Relaxed structures from a DFT study of interstitial He at the 30° Shockley partial in Ge (Fd-3m)

They can include metastable forms and reference structures, such as a clean host or a free molecule. Learned potentials proposed many of the starting structures, and made any amorphous part.

The defect in the perfect supercell (Ge576He), relaxed in r2SCAN:
577
Lattice="20.8635 -19.6703 0 20.8635 19.6703 0 0 0 16.0607" pbc="T T T"
Ge 20.864 -17.21 0
Ge 23.182 -16.391 0
Ge 16.227 -13.933 0
Ge 23.182 -13.933 0
Ge 18.545 -13.113 0
Ge 25.5 -13.113 0
Ge 11.591 -10.654 0
Ge 18.545 -10.655 0
Ge 25.499 -10.655 0
Ge 13.909 -9.835 0
Ge 20.863 -9.835 0
Ge 27.817 -9.835 0
Ge 13.909 -7.377 0
Ge 20.863 -7.377 0
Ge 27.816 -7.376 0.001
Ge 9.274 -6.556 0
Ge 16.227 -6.557 0
Ge 23.18 -6.557 0
Ge 30.132 -6.556 0.001
Ge 9.273 -4.098 0
Ge 16.227 -4.099 0
Ge 23.181 -4.098 0
Ge 30.135 -4.097 0.001
Ge 37.093 -4.095 0.003
Ge 4.638 -3.278 0
Ge 11.591 -3.279 0
Ge 18.545 -3.279 0
Ge 25.499 -3.278 0
Ge 32.452 -3.275 0.001
Ge 4.637 -0.819 0
Ge 11.591 -0.821 0
Ge 18.546 -0.821 0
Ge 25.499 -0.82 0
Ge 32.453 -0.817 0.001
Ge 39.41 -0.818 0
Ge 0.001 0.002 0
Ge 6.955 0 0
Ge 13.909 -0.001 0
Ge 20.863 0 0
Ge 27.817 0.001 0
Ge 34.772 0.001 0
Ge 6.954 2.458 0
Ge 13.909 2.457 0.001
Ge 20.864 2.458 0
Ge 27.818 2.459 0
Ge 34.772 2.459 0
Ge 9.272 3.277 0
Ge 16.229 3.272 0.003
Ge 23.182 3.279 0
Ge 30.136 3.28 0
Ge 37.09 3.279 0
Ge 9.272 5.736 0
Ge 16.231 5.728 0.006
Ge 23.182 5.737 0
Ge 30.136 5.738 0
Ge 11.589 6.555 0.001
Ge 18.547 6.555 0.001
Ge 25.5 6.557 0
Ge 32.454 6.558 0
Ge 11.589 9.013 0.003
Ge 18.549 9.013 0
Ge 25.501 9.016 0
Ge 13.905 9.83 0.007
Ge 20.866 9.835 0.001
Ge 27.819 9.836 0
Ge 13.886 12.311 0.04
Ge 20.873 12.294 0.006
Ge 27.819 12.294 0
Ge 16.231 13.12 0.006
Ge 23.189 13.114 0.003
Ge 23.184 15.573 0.001
Ge 18.547 16.395 0.001
Ge 19.704 -16.391 2.008
Ge 19.704 -13.933 2.008
Ge 26.658 -13.933 2.008
Ge 15.068 -13.113 2.008
Ge 22.022 -13.113 2.008
Ge 15.068 -10.655 2.008
Ge 22.022 -10.655 2.008
Ge 28.975 -10.655 2.009
Ge 10.432 -9.835 2.008
Ge 17.386 -9.835 2.008
Ge 24.34 -9.835 2.007
Ge 10.433 -7.376 2.008
Ge 17.386 -7.377 2.007
Ge 24.339 -7.377 2.008
Ge 31.285 -7.376 2.012
Ge 12.75 -6.557 2.008
Ge 19.704 -6.557 2.007
Ge 26.656 -6.556 2.008
Ge 33.596 -6.544 2.033
Ge 5.797 -4.098 2.008
Ge 12.75 -4.098 2.008
Ge 19.704 -4.099 2.008
Ge 26.658 -4.098 2.008
Ge 33.61 -4.088 2.012
Ge 8.114 -3.278 2.008
Ge 15.068 -3.279 2.008
Ge 22.022 -3.278 2.008
Ge 28.975 -3.277 2.008
Ge 35.931 -3.275 2.009
Ge 1.16 -0.819 2.008
Ge 8.114 -0.82 2.008
Ge 15.069 -0.821 2.008
Ge 22.023 -0.82 2.008
Ge 28.976 -0.819 2.008
Ge 35.931 -0.817 2.009
Ge 3.478 0.001 2.008
Ge 10.432 0 2.008
Ge 17.387 -0.003 2.009
Ge 24.34 0.001 2.008
Ge 31.294 0.003 2.008
Ge 38.249 0.001 2.008
Ge 3.477 2.459 2.008
Ge 10.432 2.458 2.008
Ge 17.388 2.455 2.01
Ge 24.341 2.459 2.008
Ge 31.295 2.461 2.008
Ge 38.25 2.459 2.008
Ge 5.795 3.279 2.008
Ge 12.75 3.278 2.008
Ge 19.705 3.277 2.009
Ge 26.659 3.279 2.008
Ge 33.613 3.279 2.007
Ge 12.75 5.736 2.008
Ge 19.706 5.735 2.009
Ge 26.659 5.737 2.008
Ge 33.613 5.738 2.008
Ge 8.113 6.557 2.008
Ge 15.068 6.555 2.009
Ge 22.023 6.557 2.008
Ge 28.977 6.558 2.007
Ge 15.067 9.013 2.01
Ge 22.025 9.016 2.009
Ge 28.978 9.016 2.008
Ge 10.429 9.835 2.009
Ge 17.385 9.836 2.006
Ge 24.343 9.835 2.008
Ge 17.388 12.296 2.01
Ge 24.345 12.294 2.01
Ge 19.707 13.114 2.009
Ge 26.662 13.114 2.009
Ge 19.706 15.573 2.008
Ge 22.024 16.393 2.008
Ge 20.863 -17.211 4.015
Ge 23.181 -16.392 4.015
Ge 16.227 -13.933 4.015
Ge 23.181 -13.933 4.015
Ge 18.545 -13.113 4.015
Ge 25.499 -13.113 4.015
Ge 11.591 -10.654 4.015
Ge 18.545 -10.655 4.015
Ge 25.498 -10.655 4.016
Ge 13.909 -9.835 4.015
Ge 20.863 -9.835 4.015
Ge 27.815 -9.835 4.016
Ge 13.91 -7.377 4.015
Ge 20.862 -7.377 4.015
Ge 27.813 -7.376 4.017
Ge 9.274 -6.556 4.016
Ge 16.227 -6.557 4.015
Ge 23.179 -6.557 4.015
Ge 30.129 -6.555 4.019
Ge 9.274 -4.098 4.015
Ge 16.227 -4.099 4.015
Ge 23.181 -4.098 4.015
Ge 30.134 -4.096 4.016
Ge 37.09 -4.097 4.016
Ge 4.637 -3.278 4.015
Ge 11.591 -3.278 4.015
Ge 18.546 -3.28 4.016
Ge 25.498 -3.278 4.015
Ge 32.451 -3.271 4.019
Ge 4.637 -0.819 4.015
Ge 11.591 -0.82 4.015
Ge 18.546 -0.822 4.016
Ge 25.499 -0.819 4.015
Ge 32.453 -0.814 4.017
Ge 39.409 -0.819 4.015
Ge 0 0 4.015
Ge 6.955 0 4.015
Ge 13.909 0 4.015
Ge 20.864 0 4.016
Ge 27.817 0.001 4.015
Ge 34.772 0.003 4.016
Ge 6.955 2.459 4.015
Ge 13.909 2.458 4.016
Ge 20.864 2.458 4.016
Ge 27.818 2.46 4.015
Ge 34.772 2.46 4.016
Ge 9.273 3.279 4.015
Ge 16.228 3.277 4.016
Ge 23.182 3.279 4.016
Ge 30.135 3.28 4.015
Ge 37.09 3.279 4.015
Ge 9.273 5.737 4.015
Ge 16.228 5.735 4.016
Ge 23.182 5.737 4.016
Ge 30.136 5.738 4.015
Ge 11.591 6.557 4.015
Ge 18.546 6.557 4.015
Ge 25.5 6.557 4.015
Ge 32.454 6.558 4.015
Ge 11.59 9.016 4.016
Ge 18.545 9.016 4.014
Ge 25.501 9.015 4.016
Ge 13.908 9.835 4.016
Ge 20.864 9.835 4.015
Ge 27.819 9.836 4.016
Ge 13.909 12.294 4.021
Ge 20.866 12.294 4.016
Ge 27.82 12.294 4.016
Ge 16.227 13.115 4.016
Ge 23.184 13.114 4.016
Ge 23.183 15.572 4.016
Ge 18.545 16.392 4.015
Ge 19.704 -16.392 6.023
Ge 19.704 -13.933 6.023
Ge 26.658 -13.933 6.023
Ge 15.068 -13.113 6.023
Ge 22.022 -13.113 6.023
Ge 15.068 -10.655 6.023
Ge 22.021 -10.655 6.023
Ge 28.976 -10.655 6.023
Ge 10.433 -9.835 6.023
Ge 17.386 -9.835 6.023
Ge 24.339 -9.835 6.023
Ge 10.433 -7.376 6.023
Ge 17.386 -7.377 6.023
Ge 24.337 -7.377 6.023
Ge 31.293 -7.376 6.023
Ge 12.751 -6.557 6.023
Ge 19.704 -6.558 6.023
Ge 26.653 -6.556 6.023
Ge 33.611 -6.555 6.023
Ge 5.797 -4.098 6.023
Ge 12.751 -4.098 6.023
Ge 19.705 -4.099 6.023
Ge 26.657 -4.097 6.023
Ge 33.613 -4.096 6.023
Ge 8.114 -3.278 6.023
Ge 15.068 -3.279 6.023
Ge 22.022 -3.279 6.023
Ge 28.975 -3.277 6.023
Ge 35.931 -3.277 6.023
Ge 1.159 -0.82 6.023
Ge 8.114 -0.819 6.023
Ge 15.069 -0.82 6.023
Ge 22.023 -0.82 6.023
Ge 28.976 -0.818 6.023
Ge 35.931 -0.818 6.023
Ge 3.477 0 6.023
Ge 10.432 0 6.023
Ge 17.387 -0.001 6.023
Ge 24.34 0.001 6.023
Ge 31.292 0.005 6.023
Ge 38.249 0.001 6.023
Ge 3.477 2.459 6.023
Ge 10.432 2.459 6.023
Ge 17.387 2.457 6.023
Ge 24.341 2.459 6.023
Ge 31.294 2.462 6.023
Ge 38.249 2.459 6.023
Ge 5.795 3.279 6.023
Ge 12.75 3.279 6.023
Ge 19.705 3.279 6.023
Ge 26.659 3.279 6.023
Ge 33.613 3.28 6.023
Ge 12.75 5.737 6.023
Ge 19.705 5.737 6.023
Ge 26.66 5.737 6.023
Ge 33.613 5.738 6.023
Ge 8.113 6.557 6.023
Ge 15.068 6.557 6.023
Ge 22.023 6.557 6.023
Ge 28.977 6.558 6.023
Ge 15.068 9.016 6.023
Ge 22.023 9.016 6.023
Ge 28.978 9.016 6.023
Ge 10.43 9.835 6.023
Ge 17.387 9.835 6.023
Ge 24.341 9.835 6.023
Ge 17.387 12.294 6.023
Ge 24.343 12.294 6.023
Ge 19.705 13.114 6.023
Ge 26.661 13.114 6.023
Ge 19.705 15.572 6.023
Ge 22.023 16.392 6.023
Ge 20.863 -17.211 8.03
Ge 23.181 -16.392 8.03
Ge 16.227 -13.933 8.03
Ge 23.181 -13.933 8.03
Ge 18.545 -13.113 8.03
Ge 25.499 -13.113 8.03
Ge 11.591 -10.655 8.031
Ge 18.545 -10.655 8.031
Ge 25.498 -10.655 8.03
Ge 13.909 -9.835 8.031
Ge 20.863 -9.835 8.031
Ge 27.816 -9.835 8.03
Ge 13.91 -7.377 8.031
Ge 20.862 -7.377 8.031
Ge 27.813 -7.376 8.029
Ge 9.274 -6.556 8.03
Ge 16.227 -6.557 8.031
Ge 23.18 -6.557 8.031
Ge 30.129 -6.555 8.027
Ge 9.274 -4.098 8.03
Ge 16.227 -4.099 8.03
Ge 23.181 -4.098 8.031
Ge 30.134 -4.097 8.03
Ge 37.091 -4.097 8.03
Ge 4.637 -3.278 8.03
Ge 11.592 -3.278 8.03
Ge 18.546 -3.28 8.03
Ge 25.498 -3.278 8.031
Ge 32.451 -3.272 8.027
Ge 4.637 -0.819 8.03
Ge 11.591 -0.82 8.03
Ge 18.546 -0.822 8.03
Ge 25.499 -0.819 8.031
Ge 32.453 -0.815 8.029
Ge 39.409 -0.819 8.03
Ge 0 0.001 8.03
Ge 6.955 0 8.03
Ge 13.909 0 8.03
Ge 20.864 0 8.03
Ge 27.817 0.001 8.031
Ge 34.772 0.002 8.03
Ge 6.955 2.459 8.03
Ge 13.91 2.458 8.03
Ge 20.864 2.458 8.03
Ge 27.818 2.46 8.031
Ge 34.772 2.46 8.03
Ge 9.273 3.279 8.03
Ge 16.228 3.277 8.03
Ge 23.182 3.279 8.03
Ge 30.135 3.28 8.031
Ge 37.09 3.279 8.03
Ge 9.273 5.737 8.03
Ge 16.228 5.735 8.03
Ge 23.182 5.737 8.03
Ge 30.136 5.738 8.031
Ge 11.591 6.557 8.03
Ge 18.546 6.557 8.03
Ge 25.5 6.557 8.03
Ge 32.454 6.558 8.031
Ge 11.59 9.016 8.03
Ge 18.545 9.016 8.032
Ge 25.501 9.015 8.03
Ge 13.908 9.835 8.03
Ge 20.864 9.835 8.03
Ge 27.819 9.836 8.03
Ge 13.909 12.294 8.024
Ge 20.866 12.294 8.03
Ge 27.82 12.294 8.03
Ge 16.228 13.115 8.029
Ge 23.184 13.114 8.03
Ge 23.183 15.572 8.03
Ge 18.546 16.392 8.03
Ge 19.704 -16.391 10.038
Ge 19.704 -13.933 10.038
Ge 26.658 -13.933 10.038
Ge 15.068 -13.113 10.038
Ge 22.022 -13.113 10.038
Ge 15.068 -10.655 10.038
Ge 22.022 -10.655 10.038
Ge 28.975 -10.655 10.037
Ge 10.432 -9.835 10.038
Ge 17.386 -9.835 10.038
Ge 24.34 -9.835 10.038
Ge 10.433 -7.376 10.038
Ge 17.386 -7.377 10.038
Ge 24.339 -7.377 10.038
Ge 31.285 -7.376 10.034
Ge 12.75 -6.557 10.038
Ge 19.704 -6.557 10.039
Ge 26.656 -6.556 10.038
Ge 33.596 -6.544 10.012
Ge 5.797 -4.098 10.038
Ge 12.75 -4.098 10.038
Ge 19.704 -4.099 10.038
Ge 26.658 -4.098 10.038
Ge 33.61 -4.088 10.034
Ge 8.114 -3.278 10.038
Ge 15.068 -3.279 10.038
Ge 22.022 -3.278 10.038
Ge 28.975 -3.277 10.038
Ge 35.931 -3.275 10.037
Ge 1.16 -0.819 10.038
Ge 8.114 -0.82 10.038
Ge 15.069 -0.821 10.038
Ge 22.023 -0.82 10.038
Ge 28.976 -0.819 10.038
Ge 35.931 -0.818 10.037
Ge 3.478 0.001 10.038
Ge 10.432 0 10.038
Ge 17.387 -0.003 10.037
Ge 24.34 0.001 10.038
Ge 31.294 0.002 10.038
Ge 38.25 0.001 10.038
Ge 3.477 2.459 10.038
Ge 10.432 2.458 10.038
Ge 17.388 2.455 10.036
Ge 24.341 2.459 10.038
Ge 31.295 2.46 10.038
Ge 38.25 2.459 10.038
Ge 5.795 3.279 10.038
Ge 12.75 3.277 10.038
Ge 19.705 3.277 10.037
Ge 26.658 3.279 10.038
Ge 33.613 3.279 10.038
Ge 12.75 5.736 10.038
Ge 19.706 5.735 10.037
Ge 26.659 5.737 10.038
Ge 33.613 5.737 10.038
Ge 8.113 6.557 10.038
Ge 15.068 6.554 10.036
Ge 22.023 6.557 10.038
Ge 28.977 6.558 10.038
Ge 15.067 9.013 10.036
Ge 22.025 9.016 10.037
Ge 28.978 9.016 10.038
Ge 10.429 9.835 10.037
Ge 17.386 9.836 10.04
Ge 24.343 9.835 10.037
Ge 17.389 12.296 10.036
Ge 24.346 12.294 10.036
Ge 19.707 13.114 10.036
Ge 26.662 13.114 10.037
Ge 19.706 15.573 10.038
Ge 22.024 16.393 10.038
Ge 20.864 -17.21 12.046
Ge 23.182 -16.391 12.046
Ge 16.227 -13.933 12.046
Ge 23.182 -13.933 12.046
Ge 18.545 -13.113 12.046
Ge 25.5 -13.113 12.046
Ge 11.591 -10.655 12.046
Ge 18.545 -10.655 12.046
Ge 25.5 -10.655 12.046
Ge 13.909 -9.835 12.046
Ge 20.863 -9.835 12.046
Ge 27.817 -9.835 12.046
Ge 13.909 -7.377 12.046
Ge 20.863 -7.377 12.046
Ge 27.816 -7.376 12.045
Ge 9.274 -6.556 12.046
Ge 16.227 -6.557 12.046
Ge 23.181 -6.557 12.046
Ge 30.132 -6.556 12.045
Ge 9.273 -4.098 12.046
Ge 16.227 -4.099 12.046
Ge 23.181 -4.098 12.046
Ge 30.135 -4.097 12.045
Ge 37.093 -4.095 12.043
Ge 4.638 -3.277 12.045
Ge 11.591 -3.279 12.046
Ge 18.545 -3.279 12.046
Ge 25.499 -3.278 12.046
Ge 32.452 -3.275 12.045
Ge 4.637 -0.819 12.045
Ge 11.591 -0.821 12.045
Ge 18.546 -0.821 12.046
Ge 25.499 -0.82 12.046
Ge 32.453 -0.817 12.045
Ge 39.41 -0.818 12.046
Ge 0.001 0.002 12.046
Ge 6.955 0 12.045
Ge 13.909 -0.001 12.045
Ge 20.863 0 12.046
Ge 27.817 0.001 12.046
Ge 34.772 0.001 12.046
Ge 6.954 2.458 12.045
Ge 13.909 2.457 12.045
Ge 20.864 2.458 12.046
Ge 27.818 2.459 12.046
Ge 34.772 2.459 12.046
Ge 9.272 3.277 12.046
Ge 16.229 3.272 12.043
Ge 23.182 3.279 12.046
Ge 30.136 3.28 12.046
Ge 37.09 3.279 12.046
Ge 9.272 5.736 12.046
Ge 16.231 5.728 12.04
Ge 23.182 5.737 12.046
Ge 30.136 5.738 12.046
Ge 11.589 6.555 12.045
Ge 18.547 6.555 12.044
Ge 25.5 6.557 12.046
Ge 32.454 6.557 12.046
Ge 11.589 9.013 12.043
Ge 18.549 9.013 12.045
Ge 25.501 9.016 12.045
Ge 13.905 9.83 12.039
Ge 20.866 9.835 12.045
Ge 27.819 9.836 12.046
Ge 13.886 12.311 12.006
Ge 20.873 12.294 12.04
Ge 27.819 12.294 12.046
Ge 16.231 13.12 12.039
Ge 23.189 13.115 12.043
Ge 23.184 15.573 12.045
Ge 18.547 16.395 12.045
Ge 19.704 -16.391 14.053
Ge 19.704 -13.933 14.053
Ge 26.659 -13.932 14.053
Ge 15.068 -13.113 14.053
Ge 22.022 -13.113 14.053
Ge 15.068 -10.655 14.053
Ge 22.022 -10.655 14.053
Ge 28.979 -10.654 14.053
Ge 10.432 -9.835 14.053
Ge 17.386 -9.835 14.053
Ge 24.34 -9.835 14.053
Ge 10.432 -7.376 14.053
Ge 17.386 -7.377 14.053
Ge 24.34 -7.377 14.053
Ge 31.291 -7.374 14.053
Ge 12.75 -6.557 14.053
Ge 19.704 -6.557 14.053
Ge 26.657 -6.556 14.053
Ge 33.605 -6.551 14.053
Ge 5.796 -4.098 14.053
Ge 12.75 -4.098 14.053
Ge 19.704 -4.099 14.053
Ge 26.658 -4.098 14.053
Ge 33.61 -4.095 14.053
Ge 8.114 -3.279 14.053
Ge 15.068 -3.279 14.053
Ge 22.022 -3.278 14.053
Ge 28.976 -3.278 14.053
Ge 35.931 -3.28 14.053
Ge 1.162 -0.815 14.053
Ge 8.113 -0.821 14.053
Ge 15.068 -0.821 14.053
Ge 22.023 -0.82 14.053
Ge 28.977 -0.819 14.053
Ge 35.931 -0.821 14.053
Ge 3.479 0.003 14.053
Ge 10.431 -0.002 14.053
Ge 17.387 -0.001 14.053
Ge 24.34 0 14.053
Ge 31.294 0.002 14.053
Ge 38.249 0.001 14.053
Ge 3.478 2.46 14.053
Ge 10.429 2.455 14.053
Ge 17.387 2.457 14.053
Ge 24.341 2.459 14.053
Ge 31.295 2.46 14.053
Ge 38.25 2.459 14.053
Ge 5.796 3.28 14.053
Ge 12.747 3.272 14.053
Ge 19.705 3.278 14.053
Ge 26.659 3.279 14.053
Ge 33.613 3.279 14.053
Ge 12.743 5.728 14.053
Ge 19.705 5.736 14.053
Ge 26.659 5.737 14.053
Ge 33.613 5.737 14.053
Ge 15.068 6.522 14.053
Ge 8.114 6.558 14.053
Ge 22.023 6.557 14.053
Ge 28.977 6.558 14.053
Ge 15.068 8.966 14.053
Ge 22.024 9.016 14.053
Ge 28.978 9.016 14.053
Ge 10.433 9.836 14.053
Ge 17.394 9.83 14.053
Ge 24.342 9.835 14.053
He 15.069 11.474 14.053
Ge 17.433 12.311 14.053
Ge 24.343 12.294 14.053
Ge 19.737 13.126 14.053
Ge 26.66 13.114 14.053
Ge 19.711 15.582 14.053
Ge 22.028 16.398 14.053
